DFT results

GaAlO3 [R32], at 7.5 GPa | PBE | change in cell volume: -3.219 %
Cs$_2$S$_3$ [Cmc2$_1$] | PBE | calculated energy gap: 1.39 eV
W$_3$MnCo$_4$P$_4$ [Pm], -1.6% biaxial strain in the (010) plane | PBEsol (remark: doubtful) | strain along the (010) plane normal: 1.789 %
ordered HgS$_{0.5}$Te$_{0.5}$ [R3m], -0.75% uniaxial strain along [11-20] | Stillinger-Weber (force field) | mean atomic volume: 28.9 A^3/atom
La$_2$TeO$_6$ [R-3] | PBEsol | heat of formation: -2.54 eV per atom
KFeHf$_2$O$_6$ [Amm2] | PBE | net magnetic moment μ: 0.50 μB/atom
Ti$_4$TaCN$_4$ [Imm2] | PBEsol | calculated energy gap: 0.00 eV
InGaO$_3$ [R3c], +3% uniaxial strain along [0001] | r²SCAN | m$_e$*: 0.21 mₑ